AlInNAs (space group P3m1); DFT-PBE (remark: doubtful: the cell and its end members may not have kept one structure); E_mix (ref. Al₂NAs and In₂NAs, both P3m1): -72.35 meV per atom